Calculated properties

DD-r²SCANH with spin-orbit coupling gives orthorhombic calcium metagermanate perovskite an E_g^dir − E_g (DD-r2SCANH) of 0.07 eV.
DD-r²SCANH with spin-orbit coupling predicts that Sr10Ca2Ga4Al10O32Te in I-4 has an E_g^dir − E_g (DD-r2SCANH) of 0.00 eV.
DD-r²SCANH with spin-orbit coupling gives TaAsO4 in P21/c an E_g^dir − E_g (DD-r2SCANH) of 0.20 eV.
DD-r²SCANH with spin-orbit coupling gives ZnSiN2 in I-42d an E_g^dir − E_g (DD-r2SCANH) of 0.18 eV.
DD-r²SCANH with spin-orbit coupling gives Ag2In2Te3S in C2 an E_g^dir − E_g (DD-r2SCANH) of 0.00 eV.
DD-r²SCANH with spin-orbit coupling predicts that HgZn2GaAsSe3 in Pmm2 has an E_g^dir − E_g (DD-r2SCANH) of 0.00 eV.
DD-r²SCANH with spin-orbit coupling gives wurtzite gallium nitride in P63mc an E_g^dir − E_g (DD-r2SCANH) of 0.00 eV.
DD-r²SCANH with spin-orbit coupling predicts that Li2CeCl6 (lithium cerium chloride) in P42/mnm has an E_g^dir − E_g (DD-r2SCANH) of 0.01 eV.
DD-r²SCANH with spin-orbit coupling predicts that indium monosulfide in Pnnm has an E_g^dir − E_g (DD-r2SCANH) of 0.29 eV.
DD-r²SCANH with spin-orbit coupling gives thallium indium disulfide-II in R-3m an E_g^dir − E_g (DD-r2SCANH) of 0.75 eV.
DD-r²SCANH with spin-orbit coupling gives ZnAlSbTe in Pmn21 an E_g^dir − E_g (DD-r2SCANH) of 0.04 eV.
DD-r²SCANH with spin-orbit coupling predicts that ordered Cs2Zr0.5Ti0.5As2 in I222 has an E_g^dir − E_g (DD-r2SCANH) of 0.00 eV.
DD-r²SCANH with spin-orbit coupling predicts that CdSnSe2 in Cmc21 has an E_g^dir − E_g (DD-r2SCANH) of 0.02 eV.
DD-r²SCANH with spin-orbit coupling predicts that Ba4Sb2O in Pcca has an E_g^dir − E_g (DD-r2SCANH) of 0.00 eV.
DD-r²SCANH predicts that samarium aluminate perovskite (remark: 4f levels left out) has an E_g^dir − E_g (DD-r2SCANH) of 0.02 eV.
DD-r²SCANH with spin-orbit coupling predicts that LiCu2TaSe4 in P-42m has an E_g^dir − E_g (DD-r2SCANH) of 0.45 eV.
DD-r²SCANH with spin-orbit coupling gives Cs2Cd2O3 (cesium cadmium oxide) in C2/m an E_g^dir − E_g (DD-r2SCANH) of 0.09 eV.
DD-r²SCANH gives LiCaB9 (lithium calcium boride) in C2/m an E_g^dir − E_g (DD-r2SCANH) of 0.00 eV.
DD-r²SCANH with spin-orbit coupling predicts that Rb2PbBr4 (rubidium lead bromide) in Pbca has an E_g^dir − E_g (DD-r2SCANH) of 0.00 eV.
DD-r²SCANH with spin-orbit coupling gives BaMg3GeN4 in I4/m an E_g^dir − E_g (DD-r2SCANH) of 0.00 eV.
DD-r²SCANH gives Si6C6H7 in Cm an E_g^dir − E_g (DD-r2SCANH) of 0.00 eV.
DD-r²SCANH with spin-orbit coupling predicts that MgBeSn2As4 (magnesium beryllium tin arsenide) in I-4 has an E_g^dir − E_g (DD-r2SCANH) of 0.00 eV.
DD-r²SCANH with spin-orbit coupling gives rhombohedral germanium selenide an E_g^dir − E_g (DD-r2SCANH) of 0.07 eV.
DD-r²SCANH with spin-orbit coupling gives ScSbO3 in P-31c an E_g^dir − E_g (DD-r2SCANH) of 0.94 eV.
DD-r²SCANH with spin-orbit coupling predicts that UVO3(AsO4)(SeO4) in P-1 has an E_g^dir − E_g (DD-r2SCANH) of 0.04 eV.
DD-r²SCANH with spin-orbit coupling gives CuAl3PN5 in P21 an E_g^dir − E_g (DD-r2SCANH) of 0.25 eV.
DD-r²SCANH with spin-orbit coupling gives CaMgTe2 (calcium magnesium telluride) in R-3m an E_g^dir − E_g (DD-r2SCANH) of 0.96 eV.
DD-r²SCANH with spin-orbit coupling gives ordered Sn0.5Ge0.5I2 in P2/m an E_g^dir − E_g (DD-r2SCANH) of 0.16 eV.
DD-r²SCANH with spin-orbit coupling predicts that BaYAgSe3 (barium yttrium silver selenide) in Cmcm has an E_g^dir − E_g (DD-r2SCANH) of 0.31 eV.
DD-r²SCANH with spin-orbit coupling gives Rb2(NO2)Br in Pbca an E_g^dir − E_g (DD-r2SCANH) of 0.00 eV.
DD-r²SCANH with spin-orbit coupling predicts that BeAl2SiAs4 in I-4 has an E_g^dir − E_g (DD-r2SCANH) of 0.00 eV.
DD-r²SCANH with spin-orbit coupling gives HgBeSe2 (mercury beryllium selenide) in I-42d an E_g^dir − E_g (DD-r2SCANH) of 0.00 eV.